Calculated properties

When famatinite AlGa3As4 (ε_biax = +0.5% in the (100) plane) is calculated with GFN1-xTB (tight binding), the lowest ω_opt(Γ) (< 0 if imaginary) is 58.97 cm-1.